DFT results

| Formula | Case | Theory | Incipient Si–I bond distance [angstrom] | Mayer bond order of the forming Si-I bond |
|---|---|---|---|---|
| the transition state of the gas-phase ligand exchange NbI5 + SiCl4 → NbClI4 + SiCl3I | singlet path | ωB97X-D3(BJ) | 2.66 | 0.73 |